Computed values

MgSrBa$_{2}$ (space group P4/mmm)
functional: PET-MAD-S 1.6 (machine-learned potential)
bulk modulus B: 10 GPa

Ga$_{3}$InTe$_{2}$Se$_{2}$ (space group R3m), under biaxial strain of +1% in the (0001) plane, other dimensions fixed
functional: rVV10
remark: without LO-TO splitting
highest-frequency Γ mode without LO–TO splitting: 260 1/cm

ZrHfSe$_{2}$Te$_{2}$ (space group P$\bar{3}$m1), -1% (0001) biaxial strain
functional: r2SCAN+D3(BJ)
cell length a: 3.806 Å
unit-cell parameter c: 13.13 Å
theoretical density: 6.880 g cm⁻³
mean nearest-neighbour distance: 2.777 Å
shortest Hf–neighbor distance in the first coordination shell: 2.681 Å
largest Hf–ligand distance in the first coordination shell: 2.681 Å

InMgRbF$_{4}$ (space group I4mm)
functional: DFT (r2SCAN)
frequency of the lowest Γ-point optical mode (negative values denote imaginary frequencies): -64.91 1/cm
mean high-frequency relative permittivity: 2.842
mean long-wavelength refractive index: 1.686
birefringence (n$_{e}$ − n$_{o}$): -0.114

ordered TiS$_{1.5}$Se$_{0.5}$ (space group Pm)
functional: vdW-DF-cx
mean atomic volume: 19.6 Å3/atom

SnSi$_{6}$C (space group Pm), under biaxial strain of -2.25% in the (100) plane, other dimensions fixed
functional: hybrid DFT (HSE06)
ΔE vs. the undeformed cell: 15.63 meV per atom
average in-plane stress (tensile positive): -6.214 GPa

zinc-blende CuBr
functional: hybrid DFT (HSE06)
cell length a: 5.743 Å
theoretical density: 5.031 g cm⁻³
mean nearest-neighbour distance: 2.487 Å
shortest Br–neighbor distance in the first coordination shell: 2.487 Å
largest Br–ligand distance in the first coordination shell: 2.487 Å
experiment: a = 5.69 Å (zinc blende, 300 K, X-ray diffraction), density 5.1 g/cm³

Al$_{4}$CuIr$_{2}$ (space group R$\bar{3}$m), [1$\bar{1}$00]–[11$\bar{2}$0] shear strain: +2.25%
functional: PET-OMAD-S (machine-learned potential)
remark: without LO-TO splitting
highest-frequency Γ mode without LO–TO splitting: 365 1/cm

Mg2CdZnS4 (space group R3m)
functional: PBEsol+D3(BJ)
electron effective mass m*: 0.27 m_0

ordered Cd$_{0.5}$Zn$_{0.5}$S (space group R3m), [0001]–[11$\bar{2}$0] shear strain: +4.5%
functional: DFT (r2SCAN)
remark: without LO-TO splitting
highest-frequency Γ mode without LO–TO splitting: 337 1/cm

InGaBP3 (space group P63mc), -3% biaxial strain in the (0001) plane, other dimensions held
functional: hybrid DFT (HSE06)
computed band gap: 0.55 eV

CdCs$_{2}$Cl$_{3}$I (space group I4mm)
functional: TASK
remark: doubtful
hole effective mass m$_{h}$* harmonically averaged over directions: 2.641 m_0